DFT results

InAl$_{2}$N$_{3}$ (P3m1), neutral Al vacancy (site 4 of 4), 48-site supercell | r²SCAN (remark: doubtful: the moment doesn't fit the electron count, so bands are partly filled on this k-mesh) | cell spin magnetic moment 2.281 Bohr magnetons | maximum spin magnetic moment on a single atom 0.439 Bohr magnetons
CsCdF₃ (#166), Au at the Cd position (AuCd), (111) biaxial strain ε∥ = +3% (ordered-cell indexing), 25% Au | PBE | cell spin magnetic moment 1 Bohr magnetons | maximum spin magnetic moment on a single atom 0.596 Bohr magnetons